Simulation summary

1. Nb3W6Ta2Mo (space group Immm): PET-OMat-S (machine-learned potential) shear modulus (Hill average) 78.81 GPa, Young's modulus (Hill average) 213.1 GPa, highest zone-centre vibration of the computed cell 254.7 cm⁻¹, energy of mixing from NbW2Mo and NbW2Ta in the Immm structure -3.042 meV/atom, Poisson's ratio (Hill average) 0.352, longitudinal speed of sound in a polycrystal 4.787 km/s
2. orthorhombic Sb2S3: r2SCANh calculated widest gap near the Fermi level 1.851 eV, calculated gap between filled and empty levels 1.851 eV; vs measured: band gap 1.72 eV (stibnite)